A C atom (in C2H6In; bonded to 3 H and In; one of 2 alike) of the adsorbed product of the step O-H* + InMe3 → O-InMe2* + CH4 on Si0.5Ge0.5(100) with OH and H coadsorbed at the Si and Ge sites, respectively, of every dimer, on alternate sides of the row (coverage 0.82 × 10¹⁴ cm⁻²) was studied in r2SCAN+rVV10 (remark: one random arrangement of the alloy; the product may have lower forms), where its bond length C-H equals 1.09 Å, its bond length C-In equals 2.13 Å and its height above the adsorbate-free surface's top heavy atom equals 2.1 Å.
Within r2SCAN+rVV10, a C atom (bonded to H, N and C; one of 2 alike) of intact adsorbed pyridine on non-crystalline Si3N4 with 4.3 F and 4.3 NH terminations per nm² (coverage 0.86 × 10¹⁴ cm⁻²) (remark: one small patch, and a learned potential made the glass; the surface is metastable, as it has a lower form) is found to have a bond length C-H of 1.08 Å, a bond length C-N of 1.34 Å, a bond length C-C of 1.38 Å and a height above the adsorbate-free surface's top heavy atom of 0.3 Å.